First-principles data

Within PBEsol, vacancy-compensated La-doped Pca2₁ Hf<sub>0.5</sub>Zr<sub>0.5</sub>O<sub>2</sub>, La on 6.25% of cation sites and vacancies on 1.56% of O sites ((001) film at -2% biaxial strain, one quasi-random Hf15Zr15La2O63 cell, single domain, axis 1 the long one and 3 along the polarization as counted from fluorite) (remark: not checked against measurements) is found to have an elastic stiffness constant C<sub>11</sub> of 399 GPa, an elastic stiffness constant C<sub>22</sub> of 351 GPa, an elastic stiffness constant C<sub>33</sub> of 383 GPa, an elastic stiffness constant C<sub>23</sub> of 139 GPa, an elastic stiffness constant C<sub>13</sub> of 136 GPa and an elastic stiffness constant C<sub>12</sub> of 174 GPa.
Sc-doped wurtzite GaN with Sc on 8.33% of cation sites ((0001) film at 0% biaxial strain, one quasi-random Ga44Sc4N48 cell, single domain) was studied in r2SCAN (remark: not checked against measurements), where its elastic stiffness constant C<sub>11</sub> equals 336 GPa, its elastic stiffness constant C<sub>12</sub> equals 134 GPa, its elastic stiffness constant C<sub>13</sub> equals 105 GPa, its elastic stiffness constant C<sub>33</sub> equals 350 GPa and its elastic stiffness constant C<sub>44</sub> equals 91 GPa.
Gd-doped wurtzite GaN with Gd on 33.3% of cation sites ((0001) film at -1% biaxial strain, one quasi-random Ga32Gd16N48 cell, single domain) was studied in r2SCAN (remark: not checked against measurements), where its elastic stiffness constant C<sub>11</sub> equals 227 GPa, its elastic stiffness constant C<sub>12</sub> equals 122 GPa, its elastic stiffness constant C<sub>13</sub> equals 117 GPa, its elastic stiffness constant C<sub>33</sub> equals 234 GPa and its elastic stiffness constant C<sub>44</sub> equals 51 GPa.
Within r2SCAN, polar Pca2₁ ZrO<sub>2</sub> with anion-site N at 3.12% and charge-compensating O vacancies at 1.56% of the O sites ((001) film at 0% biaxial strain, Zr32O61N2 cell, single domain, axis 1 the long one and 3 along the polarization as counted from fluorite) (remark: not checked against measurements) is found to have an elastic stiffness constant C<sub>11</sub> of 357 GPa, an elastic stiffness constant C<sub>22</sub> of 385 GPa, an elastic stiffness constant C<sub>33</sub> of 390 GPa, an elastic stiffness constant C<sub>23</sub> of 131 GPa, an elastic stiffness constant C<sub>13</sub> of 107 GPa and an elastic stiffness constant C<sub>12</sub> of 139 GPa.
wurtzite GaN with Ca on 16.7% of the cation sites and Hf on 16.7% of the cation sites ((0001) film at +2% biaxial strain, one quasi-random Ga32Ca8Hf8N48 cell, single domain) was studied in PBEsol (remark: not checked against measurements), where its elastic stiffness constant C<sub>11</sub> equals 220 GPa, its elastic stiffness constant C<sub>12</sub> equals 106 GPa, its elastic stiffness constant C<sub>13</sub> equals 99 GPa, its elastic stiffness constant C<sub>33</sub> equals 177 GPa and its elastic stiffness constant C<sub>44</sub> equals 71 GPa.
vacancy-compensated Ba-doped Pca2₁ Hf<sub>0.5</sub>Zr<sub>0.5</sub>O<sub>2</sub>, Ba on 3.12% of cation sites and vacancies on 1.56% of O sites ((111) film at +2% biaxial strain, one quasi-random Zr16Hf15BaO63 cell, single domain, axis 1 the long one and 3 along the polarization as counted from fluorite) was studied in PBEsol (remark: not checked against measurements), where its elastic stiffness constant C<sub>11</sub> equals 286 GPa, its elastic stiffness constant C<sub>22</sub> equals 338 GPa, its elastic stiffness constant C<sub>33</sub> equals 341 GPa, its elastic stiffness constant C<sub>23</sub> equals 106 GPa, its elastic stiffness constant C<sub>13</sub> equals 80 GPa and its elastic stiffness constant C<sub>12</sub> equals 102 GPa.
Within r2SCAN, wurtzite GaN with Sc on 25% of the cation sites ((0001) film at -1% biaxial strain, one quasi-random Ga36Sc12N48 cell, single domain) (remark: not checked against measurements) is found to have an elastic stiffness constant C<sub>11</sub> of 310 GPa, an elastic stiffness constant C<sub>12</sub> of 148 GPa, an elastic stiffness constant C<sub>13</sub> of 121 GPa, an elastic stiffness constant C<sub>33</sub> of 292 GPa and an elastic stiffness constant C<sub>44</sub> of 77 GPa.
Within r2SCAN+rVV10, B-doped wurtzite GaN with B on 20.8% of cation sites (stress-free, one quasi-random Ga38B10N48 cell, single domain) (remark: not checked against measurements) is found to have an elastic stiffness constant C<sub>11</sub> of 420 GPa, an elastic stiffness constant C<sub>12</sub> of 145 GPa, an elastic stiffness constant C<sub>13</sub> of 100 GPa, an elastic stiffness constant C<sub>33</sub> of 416 GPa and an elastic stiffness constant C<sub>44</sub> of 109 GPa.
Within PBEsol, vacancy-compensated Gd-doped Pca2₁ Hf<sub>0.5</sub>Zr<sub>0.5</sub>O<sub>2</sub>, Gd on 6.25% of cation sites and vacancies on 1.56% of O sites ((111) film at -3% biaxial strain, one quasi-random Hf15Zr15Gd2O63 cell, single domain, axis 1 the long one and 3 along the polarization as counted from fluorite) (remark: not checked against measurements) is found to have an elastic stiffness constant C<sub>11</sub> of 401 GPa, an elastic stiffness constant C<sub>22</sub> of 387 GPa, an elastic stiffness constant C<sub>33</sub> of 374 GPa, an elastic stiffness constant C<sub>23</sub> of 136 GPa, an elastic stiffness constant C<sub>13</sub> of 152 GPa and an elastic stiffness constant C<sub>12</sub> of 182 GPa.
polar orthorhombic (Pca21) Hf0.5Zr0.5O2 with Sr on 3.12% of the cation sites and compensating vacancies on 1.56% of the O sites ((111) film at -3% biaxial strain, one quasi-random Zr16Hf15SrO63 cell, single domain, axis 1 the long one and 3 along the polarization as counted from fluorite) was studied in LDA (remark: not checked against measurements), where its elastic stiffness constant C<sub>11</sub> equals 440 GPa, its elastic stiffness constant C<sub>22</sub> equals 387 GPa, its elastic stiffness constant C<sub>33</sub> equals 345 GPa, its elastic stiffness constant C<sub>23</sub> equals 124 GPa, its elastic stiffness constant C<sub>13</sub> equals 152 GPa and its elastic stiffness constant C<sub>12</sub> equals 193 GPa.
vacancy-compensated Al-doped Pca2₁ ZrO<sub>2</sub>, Al on 6.25% of cation sites and vacancies on 1.56% of O sites ((001) film at -3% biaxial strain, one quasi-random Zr30Al2O63 cell, single domain, axis 1 the long one and 3 along the polarization as counted from fluorite) was studied in LDA (remark: not checked against measurements), where its elastic stiffness constant C<sub>11</sub> equals 444 GPa, its elastic stiffness constant C<sub>22</sub> equals 412 GPa, its elastic stiffness constant C<sub>33</sub> equals 449 GPa, its elastic stiffness constant C<sub>23</sub> equals 169 GPa, its elastic stiffness constant C<sub>13</sub> equals 152 GPa and its elastic stiffness constant C<sub>12</sub> equals 218 GPa.
wurtzite GaN alloyed with Mg and Zr at 16.7% and 16.7% of the cation sites, respectively ((0001) film at +2% biaxial strain, one quasi-random Ga32Mg8Zr8N48 cell, single domain) was studied in LDA (remark: not checked against measurements), where its elastic stiffness constant C<sub>11</sub> equals 264 GPa, its elastic stiffness constant C<sub>12</sub> equals 119 GPa, its elastic stiffness constant C<sub>13</sub> equals 109 GPa, its elastic stiffness constant C<sub>33</sub> equals 200 GPa and its elastic stiffness constant C<sub>44</sub> equals 83 GPa.
vacancy-compensated Ba-doped Pca2₁ HfO<sub>2</sub>, Ba on 3.12% of cation sites and vacancies on 1.56% of O sites ((001) film at -1% biaxial strain, one quasi-random Hf31BaO63 cell, single domain, axis 1 the long one and 3 along the polarization as counted from fluorite) was studied in r2SCAN (remark: not checked against measurements), where its elastic stiffness constant C<sub>11</sub> equals 408 GPa, its elastic stiffness constant C<sub>22</sub> equals 384 GPa, its elastic stiffness constant C<sub>33</sub> equals 397 GPa, its elastic stiffness constant C<sub>23</sub> equals 132 GPa, its elastic stiffness constant C<sub>13</sub> equals 120 GPa and its elastic stiffness constant C<sub>12</sub> equals 160 GPa.
wurtzite GaN with Sc on 16.7% of the cation sites ((0001) film at +3% biaxial strain, one quasi-random Ga40Sc8N48 cell, single domain) was studied in r2SCAN+rVV10 (remark: not checked against measurements), where its elastic stiffness constant C<sub>11</sub> equals 279 GPa, its elastic stiffness constant C<sub>12</sub> equals 106 GPa, its elastic stiffness constant C<sub>13</sub> equals 103 GPa, its elastic stiffness constant C<sub>33</sub> equals 248 GPa and its elastic stiffness constant C<sub>44</sub> equals 94 GPa.
polar orthorhombic (Pca21) Hf0.5Zr0.5O2 with uncompensated vacancies on 6.25% of the O sites (stress-free, one quasi-random Hf16Zr16O60 cell, single domain, axis 1 the long one and 3 along the polarization as counted from fluorite) was studied in HSE06 (remark: not checked against measurements), where its elastic stiffness constant C<sub>11</sub> equals 361 GPa, its elastic stiffness constant C<sub>22</sub> equals 382 GPa, its elastic stiffness constant C<sub>33</sub> equals 338 GPa, its elastic stiffness constant C<sub>23</sub> equals 118 GPa, its elastic stiffness constant C<sub>13</sub> equals 103 GPa and its elastic stiffness constant C<sub>12</sub> equals 144 GPa.
B-doped wurtzite Al<sub>0.67</sub>Sc<sub>0.33</sub>N with B on 12.5% of cation sites (stress-free, one quasi-random Al26Sc16B6N48 cell, single domain) was studied in r2SCAN+rVV10 (remark: not checked against measurements), where its elastic stiffness constant C<sub>11</sub> equals 294 GPa, its elastic stiffness constant C<sub>12</sub> equals 152 GPa, its elastic stiffness constant C<sub>13</sub> equals 124 GPa, its elastic stiffness constant C<sub>33</sub> equals 182 GPa and its elastic stiffness constant C<sub>44</sub> equals 98 GPa.